compound, case, theory, remark, result
5-layer stack of MoS2 in AbA BcB CbC BaB AcA stacking, "stacking sequence read from the bottom up, capital letters denote anions", rev-vdW-DF2, not checked against measurements, in-plane lattice constant held at the single-layer value 3.163 angstrom; interlayer binding energy Eb per interface 22.69 meV/Å^2; electrostatic potential of the top vacuum region relative to the bottom one -188.9 mV; vertical electric polarisation P_2D (upwards taken as positive) -1.673 pC/m
5-layer stack of WSe2 in AbA BcB CbC BcB CaC stacking, "stacking sequence read from the bottom up, capital letters denote anions", LDA, not checked against measurements, in-plane lattice constant held at the single-layer value 3.252 angstrom; electrostatic potential of the top vacuum region relative to the bottom one -132.6 mV; vertical electric polarisation P_2D (upwards taken as positive) -1.174 pC/m